Computed values

Task: estimate the GGA-PBE result for ErRe2Fe10 (No. 71).
Answer: formation enthalpy -0.05 eV/atom